DFT results

Within r2SCAN+rVV10, Y₂In₁₂Sn₁₀PTe₂₃ (Imm2, #44) is found to have a V/N of 30.5 Å^3/atom.

Within r2SCAN+rVV10, La₂Ga₂I (P6₃/mmc, #194) is found to have a weighted surface energy of the Wulff shape of 0.83 J/m², a largest {hkl} Wulff area fraction of 43 %, a flatness of the Wulff polyhedron of 1.52, an equilibrium crystal shape (ECS) elongation of 1, a sphericity of the Wulff shape of 0.93 and a formation energy of a 5 nm nanoparticle of -0.903 eV/atom.

Within r2SCAN meta-GGA, RhPd₅ (P3̄m1, #164) is found to have a largest atom-resolved magnetic moment of 1.22 μB, a saturation magnetisation μ_0M_s of 0.43 T, a modulus of the electron spin polarization P(EF) of 42 % and an energy of the lowest non-ferromagnetic order relative to the ferromagnetic state of 25 meV per magnetic atom.

Within r2SCAN+D4, orthorhombic silicon disulfide is found to have a calculated density of 2.07 g/cm³ and an E_hull (compound itself excluded from the hull) of -453 meV atom⁻¹. In experiments on SiS2 (Ibam), the density is 2.04 g/cm³ (orthorhombic).

Within r2SCAN meta-GGA, TiSnF6 (Fm-3m) is found to have a theoretical Eg of 2.79 eV.

Within r2SCAN meta-GGA, LaPtIn (P6̄2m, #189) is found to have an incompressibility of 94 GPa.

Within HSE06 hybrid DFT, Cs2Mg19Te20 (P-4m2) is found to have a theoretical minimum direct band gap of 2.44 eV.

EuAl₃₅ON₃₅ (P3m1, #156) was studied in PBE0 (remark: the magnetic order is undecided), where its largest atom-resolved magnetic moment equals 6.52 μB and its saturation magnetisation μ_0M_s equals 0.11 T.

layered perovskite LiLaTiO₄ was studied in r2SCAN meta-GGA, where its calculated density equals 4.98 g/cm³, its E_hull (compound itself excluded from the hull) equals 23 meV atom⁻¹ and its E_coh equals 6.39 eV/atom.

Y2Si(AsF6)4F6 (C2/m) was studied in r2SCAN meta-GGA, where its largest {hkl} Wulff area fraction equals 58 %, its flatness of the Wulff polyhedron equals 3.13, its equilibrium crystal shape (ECS) elongation equals 1.39 and its formation energy of a 5 nm nanoparticle equals -2.854 eV/atom.

Within r2SCAN+D4, Bi₂ZnO₄ (Ccce, #68) is found to have a total magnetic moment per atom of 0.00 Bohr magnetons per atom.

Ta₂ReAu (P4/nmm, #129) was studied in r2SCAN meta-GGA, where its E_form equals -0.26 eV/atom.